First-principles data

Cd2Ag4Si2SeS7 in Pm by HSE06 hybrid DFT => heat of formation -0.57 eV/atom
titanium nickel silicide Ti2Ni2Si in Immm by rev-vdW-DF2 (remark: doubtful: it includes the strain energy of another functional's geometry) => heat of formation -0.57 eV/atom
beryllium zinc sulfide Be2Zn3S5 in R3m by TM (remark: doubtful: it includes the strain energy of another functional's geometry) => heat of formation -0.86 eV/atom
B2NP in P-4m2 by PBEsol+D4 => heat of formation -0.48 eV/atom
Ga2In5P3As4 in R3m by r2SCAN meta-GGA => heat of formation -0.38 eV/atom
palladium platinum hydride PdPtH6 in R-3 by DFT (PBEsol) => heat of formation 0.03 eV/atom
francium potassium bromide FrK4Br5 in Immm by PBEsol+SOC (remark: doubtful: it includes the strain energy of another functional's geometry) => heat of formation -1.82 eV/atom
magnesium tin antimonide Mg4SnSb in P4/mmm by DFT (PBEsol) => heat of formation -0.21 eV/atom
yttrium gold phosphide YAuP2 in I-4m2 by r2SCAN+rVV10 => heat of formation -0.83 eV/atom
Al4CdP4Se in R3m by r2SCAN+D3(BJ)-ATM => heat of formation -0.70 eV/atom
CdCu2GeSeSTe2 in Cm by MS2 (remark: doubtful: it includes the strain energy of another functional's geometry) => heat of formation -0.21 eV/atom
Y3Sc5O4 in C2 by MACE-MPA-0 (machine-learned potential) => heat of formation -1.96 eV/atom
In4Na2I3Cl3 in C2 by DFT (PBEsol) => heat of formation -0.98 eV/atom
AlIn3NAs3 in Cm by MACE-MPA-0 (machine-learned potential) => heat of formation -0.18 eV/atom
AlIn3As2Sb2 in P3m1 by r2SCAN meta-GGA => heat of formation -0.29 eV/atom
AlIn4AsSb4 in R3m by DFT-LDA (remark: doubtful: it includes the strain energy of another functional's geometry) => heat of formation -0.12 eV/atom
Mg2NaCsSbAs in Imm2 by optPBE-vdW => heat of formation -0.62 eV/atom
half-Heusler IrTaGe by rSCAN => heat of formation -0.69 eV/atom
WRhCu4 intermetallic in F-43m by DFT (PBEsol) => heat of formation 0.12 eV/atom
BaLi3 intermetallic in Pmmm by PET-OMat-S (machine-learned potential) => heat of formation 0.05 eV/atom
zinc cadmium mercury oxide Zn2CdHg3O6 in P1 by PBEsol+D3(BJ) (remark: doubtful: it includes the strain energy of another functional's geometry) => heat of formation -0.76 eV/atom
Ta2Li intermetallic in P2_1/m by HSE06 hybrid DFT => heat of formation 0.35 eV/atom
vanadium indium oxide VInO2 in R-3m by HSE06 hybrid DFT => heat of formation -2.01 eV/atom
CoAuSn intermetallic in I4/mmm by AM05 => heat of formation 0.00 eV/atom
silver lanthanum telluride AgLaTe2 in R-3m by DFT (PBEsol) => heat of formation -0.88 eV/atom
LiIrS2 in R-3m by PET-MAD-S 1.6 (machine-learned potential) => heat of formation -0.85 eV/atom
barium tungsten oxide BaWO3 in Pm-3m by HSE06 hybrid DFT => heat of formation -2.30 eV/atom
Ni2Ga2Ge in P-3m1 by MS2 (remark: doubtful: it includes the strain energy of another functional's geometry) => heat of formation -0.36 eV/atom
Au4H4SeS3 in Cm by rVV10 => heat of formation -0.13 eV/atom
Cd5Mg2Se2Te5 in R3m by SevenNet-0 (machine-learned potential) => heat of formation -0.66 eV/atom
Zr4RuRh in P4/mmm by SevenNet-0 (machine-learned potential) => heat of formation -0.46 eV/atom
palladium tin antimonide PdSnSb2 in Cmmm by PET-MAD-S 1.6 (machine-learned potential) => heat of formation -0.11 eV/atom